{"formula": "tetragonal LaFeSc2O6", "sg": "I-42m", "xc": "r²SCAN", "remark": "not the ground state", "largest spin moment on one atom [μB]": 4.042}
{"formula": "hexagonal Mn10Ga3As3", "sg": "P-62m", "xc": "GGA-PBE", "formation energy [eV per atom]": -0.07}
{"formula": "trigonal ordered Ga0.5Al0.5N", "sg": "P3m1", "xc": "GGA-PBEsol", "volume [Å³ per atom]": 10.9}
{"formula": "cubic Al2Ru", "sg": "Fm-3m", "xc": "r²SCAN+rVV10", "bulk modulus [GPa]": 138}
{"formula": "orthorhombic Ba2SrTi3O9", "sg": "Cmmm", "case": "P = 4 GPa", "xc": "r²SCAN", "volume [Å³ per atom]": 12.3}
{"formula": "monoclinic NaCu3F7", "sg": "C2/c", "case": "(010) plane strained biaxially by -1.5%", "xc": "GGA-PBE", "remark": "doubtful", "magnetic moment [μB per atom]": 0.09}
{"formula": "rhombohedral Ti7CN6", "sg": "R-3m", "xc": "PET-OMat-S (machine-learned potential)", "elastic constant C44 [GPa]": 172.2, "Poisson's ratio (Hill average)": 0.251, "longitudinal speed of sound in a polycrystal [km/s]": 9.589, "transverse speed of sound in a polycrystal [km/s]": 5.529, "elastic Debye temperature [K]": 856.9}
{"formula": "monoclinic ordered Hf0.5Ti0.5O2", "sg": "P21", "xc": "r²SCAN", "calculated band gap [eV]": 2.92, "measured": "Hf0.5Ti0.5O2 (orthorhombic, Pbcn): optical gap 3.42 eV (film, annealed, indirect allowed transition, XPS Hf:Ti 0.38:0.62, optical absorption)"}
{"formula": "tetragonal CrZrHfN3", "sg": "I4mm", "xc": "BLYP", "magnetic moment [μB per atom]": 0.46}
{"formula": "In6PAs5", "sg": "P3m1", "case": "+2.4% biaxial strain in the (0001) plane", "xc": "PET-OMAD-S (machine-learned potential)", "volume [Å³ per atom]": 28.7}
{"formula": "pyrite-type CoSe2", "xc": "GGA-PBEsol", "lattice constant a [Å]": 5.736, "density [g/cm³]": 7.635, "mean distance to the nearest neighbour [Å]": 2.371, "shortest distance from Se to its first shell of neighbours [Å]": 2.371, "longest distance from Se to its first shell of neighbours [Å]": 2.563, "measured": "a = 5.86 Å (cP12), density 7.1618 g/cm³ (300 K)"}
{"formula": "beta-GaN", "case": "(001) plane strained biaxially by +1%", "xc": "r²SCAN", "energy relative to the unstrained cell [meV/atom]": 1.889, "mean in-plane stress, positive in tension [GPa]": 2.636}
{"formula": "Hf4NbN5", "sg": "I4/mmm", "xc": "GGA-PBEsol", "calculated band gap [eV]": 0.00}
{"formula": "zinc-blende CuCl", "sg": "F-43m", "case": "(110) plane strained biaxially by +0.75%", "xc": "GGA-PBE", "energy relative to the unstrained cell [meV/atom]": 0.305, "mean in-plane stress, positive in tension [GPa]": 0.447}
{"formula": "trigonal B2NAs", "sg": "P3m1", "xc": "GGA-PBEsol", "volume [Å³ per atom]": 9.7}
{"formula": "trigonal HgMn3S2Te2", "sg": "P3m1", "xc": "GGA-PBEsol", "remark": "doubtful", "density of states within about 0.2 eV of the Fermi level [states/eV per atom]": 0.378, "spin polarisation near the Fermi level [%]": -49.26}